ordered Ga₀.₈₇₅Al₀.₁₂₅P [F4̄3m], Mn atom occupying an Al lattice site by r²SCAN, against HSE06's band edges => defect's acceptor level, above the valence-band top 0.69 eV, defect's deepest level, from the nearer band edge 0.69 eV
ordered Sn₀.₅Ge₀.₅Te [Pm], Bi atom occupying a Te lattice site by a hydrogen-like model (on r²SCAN+rVV10's band mass) (remark: a hydrogen-like estimate) => defect's acceptor level, above the valence-band top 0.00 eV, defect's deepest level, from the nearer band edge 0.00 eV
CuBC₄N₄ [P4̄3m], Ge atom occupying a N lattice site by r²SCAN, against HSE06's band edges => defect's acceptor level, above the valence-band top 2.61 eV, defect's deepest level, from the nearer band edge 2.22 eV, peak of the defect's emission 2.48 eV, defect's classical barrier to capture 11.61 eV
Ba5Si8O21 [C2/c], K on Ba's site by r²SCAN, against HSE06's band edges => defect's acceptor level, above the valence-band top 1.77 eV, defect's deepest level, from the nearer band edge 1.77 eV
BiSb₇Te₁₂ [C2/m], Cr atom occupying a Sb lattice site by r²SCAN+rVV10, against HSE06's band edges => defect's acceptor level, above the valence-band top 0.40 eV, defect's deepest level, from the nearer band edge 0.08 eV
Al2SiTe [I-42d], Ge on Te's site by r²SCAN, against HSE06's band edges => defect's acceptor level, above the valence-band top 0.38 eV, defect's deepest level, from the nearer band edge 0.42 eV
ordered ZnSe₀.₈₇₅S₀.₁₂₅ [F4̄3m], Ag atom occupying a Zn lattice site by r²SCAN, against HSE06's band edges => defect's acceptor level, above the valence-band top 0.74 eV, defect's deepest level, from the nearer band edge 0.74 eV
Be₂GeSiN₄ [I4̄], In atom occupying a Ge lattice site by r²SCAN, against HSE06's band edges => defect's acceptor level, above the valence-band top 0.97 eV, defect's deepest level, from the nearer band edge 0.97 eV
Ag6SiO4(SO4) [I41/amd], In on Si's site by r²SCAN, against HSE06's band edges => defect's acceptor level, above the valence-band top 0.14 eV, defect's deepest level, from the nearer band edge 0.14 eV
Sr₂Bi₂Se₅ [P3̄m1], O in an interstitial position by r²SCAN+rVV10, against HSE06's band edges => defect's acceptor level, above the valence-band top 0.61 eV, defect's deepest level, from the nearer band edge 0.61 eV
SiTeS [P2₁/c], In atom occupying a Si lattice site by r²SCAN+rVV10, against HSE06's band edges => defect's acceptor level, above the valence-band top 0.83 eV, defect's deepest level, from the nearer band edge 0.83 eV
tetragonal BaO₂, Rb atom occupying a Ba lattice site by r²SCAN, against HSE06's band edges => defect's acceptor level, above the valence-band top 1.36 eV, defect's deepest level, from the nearer band edge 1.36 eV, peak of the defect's emission 1.22 eV, defect's classical barrier to capture 0.30 eV
alpha-Ge₃N₄, In atom occupying a Ge lattice site by r²SCAN, against HSE06's band edges => defect's acceptor level, above the valence-band top 1.00 eV, defect's deepest level, from the nearer band edge 1.00 eV
Sr4Bi2O [I4mm], Sn on Bi's site by r²SCAN+rVV10, against HSE06's band edges => defect's acceptor level, above the valence-band top 0.42 eV, defect's deepest level, from the nearer band edge 0.42 eV, peak of the defect's emission 0.79 eV, defect's classical barrier to capture 0.68 eV
ordered In₀.₈₇₅Al₀.₁₂₅As [F4̄3m], Ag atom occupying an Al lattice site by r²SCAN+rVV10, against HSE06's band edges => defect's acceptor level, above the valence-band top 0.11 eV, defect's deepest level, from the nearer band edge 0.22 eV
Ir₃Si₅ [P2₁/c], Ne in an interstitial position by r²SCAN, against HSE06's band edges => defect's acceptor level, above the valence-band top 1.14 eV, defect's deepest level, from the nearer band edge 0.36 eV
Al₂SnO₄ [Ama2], Cl in an interstitial position by r²SCAN, against HSE06's band edges => defect's acceptor level, above the valence-band top 2.07 eV, defect's deepest level, from the nearer band edge 2.07 eV
ZnInAsSe [R3m], Mn atom occupying an In lattice site by r²SCAN+rVV10, against HSE06's band edges => defect's acceptor level, above the valence-band top 0.33 eV, defect's deepest level, from the nearer band edge 0.33 eV, peak of the defect's emission 0.51 eV, defect's classical barrier to capture 0.38 eV
diamond-cubic Ge [Fd-3m], Co on Ge's site by r²SCAN, against HSE06's band edges => defect's acceptor level, above the valence-band top 0.16 eV, defect's deepest level, from the nearer band edge 0.16 eV
ordered Ga₀.₇₅Al₀.₂₅P [I4̄2m], Cu in an interstitial position by r²SCAN, against HSE06's band edges => defect's acceptor level, above the valence-band top 2.28 eV
ordered Ta₀.₅Nb₀.₅O₂ [C2/m], Cl in an interstitial position by r²SCAN, against HSE06's band edges => defect's acceptor level, above the valence-band top 0.31 eV, defect's deepest level, from the nearer band edge 0.31 eV
ordered CdSe₀.₈S₀.₂ [P3m1], Cu atom occupying a Cd lattice site by r²SCAN+rVV10, against HSE06's band edges => defect's acceptor level, above the valence-band top 1.00 eV, defect's deepest level, from the nearer band edge 0.57 eV, peak of the defect's emission 0.46 eV, defect's classical barrier to capture 0.45 eV
Cd₄BeTe₅ [I4̄], As atom occupying a Te lattice site by r²SCAN+rVV10, against HSE06's band edges => defect's acceptor level, above the valence-band top 0.33 eV, defect's deepest level, from the nearer band edge 0.33 eV
AgCuInGaTe₄ [I4̄], N in an interstitial position by r²SCAN+rVV10, against HSE06's band edges => defect's acceptor level, above the valence-band top 0.75 eV, defect's deepest level, from the nearer band edge 0.35 eV
Ca₃Mg₂Cu₂P₄ [P3̄m1], N in an interstitial position by a hydrogen-like model (on r²SCAN's band mass) (remark: a hydrogen-like estimate) => defect's acceptor level, above the valence-band top 0.02 eV, defect's deepest level, from the nearer band edge 0.02 eV
ordered Sn₀.₇₅Ge₀.₂₅O₂ [Immm], Mn atom occupying a Ge lattice site by r²SCAN, against HSE06's band edges => defect's acceptor level, above the valence-band top 2.83 eV, defect's deepest level, from the nearer band edge 0.04 eV
tetragonal SrHfO₃ [I4/mcm], Rb atom occupying a Sr lattice site by r²SCAN, against HSE06's band edges => defect's acceptor level, above the valence-band top 0.81 eV, defect's deepest level, from the nearer band edge 0.81 eV
ordered Mg₀.₈Cd₀.₂Te [P3m1], As atom occupying a Te lattice site by r²SCAN+rVV10, against HSE06's band edges => defect's acceptor level, above the valence-band top 0.75 eV, defect's deepest level, from the nearer band edge 0.75 eV
AgIn3As2Te2 [P-4m2], interstitial O by r²SCAN+rVV10, against HSE06's band edges => defect's acceptor level, above the valence-band top 0.38 eV, defect's deepest level, from the nearer band edge 0.03 eV
CdBe₄Te₅ [I4̄m2], Cu atom occupying a Cd lattice site by r²SCAN+rVV10, against HSE06's band edges => defect's acceptor level, above the valence-band top 0.63 eV, defect's deepest level, from the nearer band edge 0.63 eV
Mg2PN3 [Cmc21], C on P's site by r²SCAN, against HSE06's band edges => defect's acceptor level, above the valence-band top 1.48 eV, defect's deepest level, from the nearer band edge 1.48 eV
Ba₃SrTi₄O₁₂ [I4mm], Mg atom occupying a Ti lattice site by r²SCAN, against HSE06's band edges => defect's acceptor level, above the valence-band top 0.29 eV, defect's deepest level, from the nearer band edge 0.39 eV